Within r2SCAN ΔSCF, an In atom (with a share of the trapped electrons; neighbours O at 2.14, 2.22 and 2.27 Å; nearest metal Zn at 2.80 Å; 3.99 Å from the defect) at interstitial H (charge -1; as a hydroxyl; nearest metals Ga at 2.3 Å, Zn at 2.6 Å, Ga at 2.7 Å, Ga at 3.0 Å and In at 3.6 Å) in a-InGaZnO4 (low density, 5.24 g/cc) (remark: not checked against measurements; a learned potential made the glass; metals trap two of the electrons, and in HSE06 such forms are almost never as stable as charge +1; without the cell's charged background, about 0.2 eV higher per unit of positive charge) is found to have a core-level In 3d binding-energy shift (relative to its element's mean in the defect-free film) of -0.23 eV.
Within r2SCAN ΔSCF, In on Ga's site next to a vacancy of O in β-Ga2O3 (C2/m) (charge 0, on the O site with 3 Ga at 1.84 to 1.94 Å and the Ga site with 4 O at 1.84 to 1.87 Å, atom: In with 3 O at 2.06 to 2.12 Å and 1 Ga at 2.56 Å, part of the defect) (remark: such values missed their lab check, which had only other elements) is found to have a core-level In 3d binding-energy shift (relative to In on Ga's site at charge 0) of -0.01 eV, an initial-state part of the In 3d shift (relative to In on Ga's site at charge 0) of 0.49 eV and a final-state (screening) part of the In 3d shift (relative to In on Ga's site at charge 0) of -0.50 eV.